Computed values

formula  system  functional  remark  vacuum level shift ΔE_vac on coating, excluding band bending [eV]
bare wurtzite ZnO(10-10)  ordered monolayer of the sulfonic acid C8H18O3S (R-SO3H → RSO3* + H*, R = octyl, H* on a surface anion), 3.98 molecules per nm², 2 per cell  rev-vdW-DF2  this kind of calculation missed its lab check; such changes were mostly too negative  -0.11